{"formula": "hexagonal Sc₂BeB₂C", "sg": "P6̄m2", "xc": "r2SCAN", "magnetization M [μB/atom]": 0.00}
{"formula": "orthorhombic Cu₃SbS₃", "sg": "Pnma", "xc": "HSE06+D3", "magnetization M [μB/atom]": 0.00}
{"formula": "tetragonal Ba₃Sr₂Sc₄NbO₁₃", "sg": "P4/mmm", "xc": "r2SCAN", "remark": "the magnetic order is undecided", "magnetization M [μB/atom]": 0.01}
{"formula": "orthorhombic SrAl₂S₄", "sg": "Cccm", "xc": "r2SCAN", "magnetization M [μB/atom]": 0.00}
{"formula": "orthorhombic RaGe₂O₅", "sg": "Cmce", "xc": "HSE06", "magnetization M [μB/atom]": 0.00}
{"formula": "orthorhombic Cr₄GaB₄", "sg": "Immm", "xc": "r2SCAN", "remark": "the magnetic order is undecided", "magnetization M [μB/atom]": 0.09}
{"formula": "monoclinic HgHfO₃", "sg": "P2₁/m", "xc": "HSE06", "magnetization M [μB/atom]": 0.00}
{"formula": "Nb3Fe3Si2", "sg": "R-3m", "xc": "r2SCAN", "magnetization M [μB/atom]": 0.83}
{"formula": "LiMg3V3O7", "sg": "R3", "xc": "r2SCAN", "magnetization M [μB/atom]": 0.00}
{"formula": "HoAsO4", "sg": "I41/amd", "xc": "r2SCAN+rVV10", "remark": "4f moments left out", "magnetization M [μB/atom]": 0.00}
{"formula": "orthorhombic Mn₃Bi", "sg": "Pmmn", "xc": "r2SCAN", "magnetization M [μB/atom]": 0.00}
{"formula": "pyrochlore Lu₂Pt₂O₇", "xc": "r2SCAN", "magnetization M [μB/atom]": 0.00}
{"formula": "hexagonal BaPtGe", "sg": "P6̄m2", "xc": "r2SCAN", "magnetization M [μB/atom]": 0.06}
{"formula": "BiCuSc2Mo6O24", "sg": "P21", "xc": "r2SCAN", "remark": "the magnetic order is undecided", "magnetization M [μB/atom]": 0.06}
{"formula": "Al7Te10", "sg": "R32", "xc": "r2SCAN+rVV10", "magnetization M [μB/atom]": 0.00}
{"formula": "Lu2Si2O7", "sg": "Fd-3m", "xc": "r2SCAN", "magnetization M [μB/atom]": 0.00}
{"formula": "trigonal Ag₂Ti₈N₉", "sg": "P3̄m1", "xc": "r2SCAN", "magnetization M [μB/atom]": 0.00}
{"formula": "CsSc2S3", "sg": "P-3m1", "xc": "r2SCAN", "magnetization M [μB/atom]": 0.00}
{"formula": "trigonal NaLi₁₂Cu₅Sn₆", "sg": "P3m1", "xc": "r2SCAN", "magnetization M [μB/atom]": 0.00}
{"formula": "orthorhombic Y₂BiInS₆", "sg": "Ibca", "xc": "r2SCAN", "magnetization M [μB/atom]": 0.00}
{"formula": "orthorhombic LiMgSn₂Ta₃WO₁₆", "sg": "Cmm2", "xc": "r2SCAN", "magnetization M [μB/atom]": 0.00}
{"formula": "InSiTe3", "sg": "R-3", "xc": "HSE06+D3", "magnetization M [μB/atom]": 0.00}
{"formula": "triclinic MgIn₃₀TcSe₄₀S₈", "sg": "P1", "xc": "r2SCAN+rVV10", "remark": "the magnetic order is undecided", "magnetization M [μB/atom]": 0.04}
{"formula": "orthorhombic Gd₃Co", "sg": "Pnma", "xc": "r2SCAN", "remark": "the magnetic order is undecided", "magnetization M [μB/atom]": 0.00}